Computed values

Crystal & Symmetry & System & Functional & Remark & Result \\
\hline
Cs4Au3Ag & Pmm2 & Pd substituting for Ag, 1 in 4 & HSE06 & - & calculated highest occupied to lowest unoccupied eigenvalue gap 0.000 eV \\
RuVTe3 & R-3 & - & r2SCAN & - & N(E) within ~0.4 eV of EF 0.686 states/eV per atom; spin polarization near the Fermi level 33.50 %; Voigt–Reuss–Hill shear modulus 26.40 GPa; Young's modulus (Voigt–Reuss–Hill average) 68.69 GPa; elastic constant C11 94.45 GPa; elastic constant C12 53.43 GPa \\
VNbI6 & P-31m & neutral vanadium-on-iodine antisite, 24 atoms per supercell & r²SCAN+D3(BJ) & doubtful & mean radial displacement of the defect's first coordination shell (positive outward) -0.267 Å; maximum host-atom displacement Δr_max 0.797 Å \\
Au2Mg3Ge4 & C2/m & - & PBEsol & - & average distance from Ge to its 4 nearest neighbors 2.616 Å \\
AlMo & P4/nmm & (100) slab, thickness t = 6.4 Å & SOGGA & - & N(E) within ~0.2 eV of EF 0.900 states/eV per atom \\
Cs2NaLi3As2 & Pm & neutral Na-on-As antisite (next to 4 Li and 2 Na), 32-atom cell & GW (G0W0 from r²SCAN) & doubtful & calculated largest gap near EF 0.607 eV; calculated highest occupied to lowest unoccupied eigenvalue gap 0.607 eV \\
CdPb2O2Cl2 & C2/m & two-dimensional structure, 2-layer & TM & - & electron affinity χ 3.11 eV \\
Li3As & P63/mmc & (0001) slab, thickness t = 11.7 Å & PBEsol+D3(BJ) & - & specific surface energy 0.89 J m⁻² \\
IrCo3Te8 & C2/m & - & MS-PBEl & - & N(E) within ~0.4 eV of EF 0.473 states/eV per atom \\
CuMn2Ge & P4/mmm & neutral copper vacancy (V(Cu)), pure-element reservoirs, 32-atom supercell & PBEsol & - & ΔEf 1.44 eV \\
PdPtSe2O6 & P-1 & - & LDA & doubtful: it includes the strain energy of another functional's geometry & mixing energy relative to PdSeO3 and PtSeO3 in the P21/m structure -0.479 meV/atom \\
PbSnSe2 & Pmc21 & - & vdW-DF2 & - & calculated band-gap energy 0.71 eV \\
ZrCo2Ge2 & I4/mmm & (100) slab, thickness t = 5.7 Å & r²SCAN+rVV10 & - & specific surface energy 2.55 J m⁻² \\
Al3Cu7Ca2 & P2/m & neutral aluminum-on-copper antisite (Al(Cu)) (site 1 of 5), 24 atoms per supercell & r2SCAN & - & N(E) within ~0.4 eV of EF 0.405 states/eV per atom \\
Cu3MgO4 & Pm-3m & - & r2SCAN & doubtful: the cell and its end members may not have kept one structure & mixing energy relative to MgO and CuO in the Fm-3m structure -20.74 meV/atom \\
Au2CaBa3O4Cl2 & Pm & - & r2SCAN & - & ΔEf -2.29 eV/atom \\
Al4GeSiO10 & Amm2 & - & HSE06 & - & calculated largest gap near EF 6.500 eV; calculated highest occupied to lowest unoccupied eigenvalue gap 6.500 eV \\
BiIn4Sb3O8 & R-3m & - & r2SCAN & doubtful: the cell and its end members may not have kept one structure & mixing energy relative to InBiO2 and InSbO2 in the R-3m structure -2.628 meV/atom \\
Al2Rh2FeMnTi2 & P-4m2 & - & PBEsol & - & N(E) within ~0.4 eV of EF 0.674 states/eV per atom; spin polarization near the Fermi level -49.34 %; maximum site-projected spin moment 0.945 μ_B \\
Mn5Nb4Zr & P4/mmm & - & r2SCAN & - & N(E) within ~0.2 eV of EF 0.383 states/eV per atom \\
Zn5CdSe4TeS & P3 & - & SOGGA11-X & - & calculated band-gap energy 4.15 eV \\
MnCO3 & P2/c & neutral manganese vacancy (V(Mn)), 40 atoms per supercell & LC-ωPBE & not the ground state; doubtful & calculated largest gap near EF 5.165 eV \\
TiNb2WAl12 & Cmm2 & neutral C interstitial, 48-atom cell & PBEsol & - & N(E) within ~0.4 eV of EF 0.240 states/eV per atom \\
HgCd5SSe5 & R3 & neutral selenium vacancy (V(Se)) (site 3 of 3), pure-element reservoirs, 24-atom supercell & r2SCAN & - & ΔEf 2.44 eV \\
Pd7InGe2 & I4/mmm & (100) surface, 8.0 Å film & PBEsol & - & WF 4.64 eV \\
Zn2MgO3 & Amm2 & aluminum atom occupying a zinc lattice site (Al(Zn)) (site 3 of 4), substituted fraction x = 1/8 & vdW-DF & doubtful: it includes the strain energy of another functional's geometry & energy of substitution -1.96 eV \\
CuPd5Mg4 & P4/mmm & (110) slab, thickness t = 8.9 Å & HSE12 & - & WF 4.05 eV \\
La2Ni2AsP & P-6m2 & (11-20) surface, 8.1 Å film & GAM & - & electron affinity χ 3.10 eV \\
Pd3Mn & P63/mmc & neutral manganese vacancy (V(Mn)), 24 atoms per supercell & PBEsol & - & N(E) within ~0.4 eV of EF 1.104 states/eV per atom; spin polarization near the Fermi level 10.98 %; total spin moment ms of the cell 24 μ_B; maximum site-projected spin moment 3.963 μ_B \\
BiGa2SbO8 & Cmmm & - & r²SCAN+D3(BJ) & - & calculated Eg (direct) 0.516 eV \\
PtNbHfS6 & P3m1 & neutral sulfur vacancy (V(S)) (site 3 of 6), 36 atoms per supercell & r²SCAN+D3(BJ) & - & mean radial displacement of the defect's first coordination shell (positive outward) 0.358 Å; maximum host-atom displacement Δr_max 0.397 Å \\
Co3V & Pm-3m & chromium atom occupying a vanadium lattice site (Cr(V)), substituted fraction x = 1/8 & PET-OMat-S (machine-learned potential) & - & energy of substitution 0.86 eV \\